Computed values

crystal	system	theory	remark	result
bare NiAl(110)	N atom (bonded to 2 H and C, and to Al of the surface) of intact adsorbed EtNH2, coverage 1.08 per nm²	r2SCAN+rVV10	-	bond length N-H 1.02 Å; bond length N-C 1.48 Å; bond length N-Al (to the surface) 2.06 Å; height above the adsorbate-free surface's top heavy atom 2.2 Å
bare non-crystalline Al2O3	N atom (bonded to 2 H and C, and to Al of the surface) of intact adsorbed aniline, adsorbed at a surface density of 0.90 × 10¹⁴ per cm²	r2SCAN+rVV10	one small patch, and a learned potential made the glass	bond length N-H 1.02 Å; bond length N-C 1.45 Å; bond length N-Al (to the surface) 2.03 Å; height above the adsorbate-free surface's top heavy atom 1.6 Å
amorphous SiO2 surface with F at an areal density of 4.1 atoms/nm²	N atom (bonded to H and 2 C, and to Si of the surface) of intact adsorbed HNMe2, adsorbed at a surface density of 0.69 × 10¹⁴ per cm²	r2SCAN+rVV10	one small patch, and a learned potential made the glass; the surface is metastable, as it has a lower form	bond length N-H 1.02 Å; bond length N-C 1.48 Å; bond length N-Si (to the surface) 2.06 Å; height above the adsorbate-free surface's top heavy atom 0.3 Å
β-Si3N4(0001) with 6.0 OH and 6.0 NH per nm²	N atom (in C11H24N3Zr; bonded to H, 2 C and Zr) of reacted ZrCp(NMe2)3 (turned into C11H24N3Zr (with H from the slab, on O)), coverage 0.67 per nm²	r2SCAN+rVV10	the surface is metastable, as it has a lower form; other products may be lower	bond length N-H 1.02 Å; bond length N-C 1.47 Å; bond length N-Zr 2.52 Å; height above the adsorbate-free surface's top heavy atom 2.1 Å